First-principles data

According to DFT-r2SCAN, HfSi$_2$O$_6$ (#15) has a Raman shift Δν̃ of the most intense peak of 167 cm^-1, an area fraction of the most intense Raman line in per cent of 15, an absolute Raman scattering efficiency of the strongest line of 24 ×10⁻⁹ per cm per sr, a total Raman scattering efficiency of 150 ×10⁻⁹ per cm per sr and a mean ε$_∞$ of 2.93.

At the DFT-r2SCAN level, CaZnO$_2$ (#33) shows a Raman shift Δν̃ of the most intense peak of 418 cm^-1, an area fraction of the most intense Raman line in per cent of 19, an absolute Raman scattering efficiency of the strongest line of 19 ×10⁻⁹ per cm per sr, a total Raman scattering efficiency of 99 ×10⁻⁹ per cm per sr and a mean ε$_∞$ of 3.54.